a bilayer heterojunction with a HfS2 top layer and a polar CuInP2Se6 bottom layer (√3×√3 HfS2 on the Cu-free side of the 1×1 polar layer, rotated 30°, polar layer strained to match and polarized away from the interface) was studied in r2SCAN+rVV10 (remark: not checked against measurements), where its VBM energy difference ΔE_VBM (HfS2 minus polar layer) equals -0.881 eV, its Ev of HfS2 (vacuum level below the polar layer set to zero) equals -6.302 eV, its CBO (HfS2 CBM minus polar-layer CBM) equals -0.787 eV and its HfS2 conduction band edge position versus the vacuum level outside the polar layer's bottom surface equals -4.686 eV.

the reaction Pt(CH3)3(Cp)* → Pt(CH3)2(Cp)* + CH3* on Si-terminated PtSi(011) (axes b < a < c) precovered with 5.7 I per nm² (in-plane cell area 1.58 nm²) was studied in RPBE//rev-vdW-DF2 (remark: the surface itself rearranges; the reactant is unbound in this method, so this means little), where its Ea from the adsorbed reactant equals 2.21 eV.